Cl2I2In2RbTl (P2/m); mBEEF (remark: doubtful: the cell and its end members may not have kept one structure); ΔH_mix relative to RbTlIn2I4 (P2/m) and RbTlIn2Cl4 (P2/m) 46.49 meV per atom